Computed values

rhombohedral perovskite lanthanum aluminum oxide, H at an interstitial site paired with a vacancy on the O sublattice
functional: r2SCAN meta-GGA
metastable E(2+/3+) - E_VBM: 2.68 eV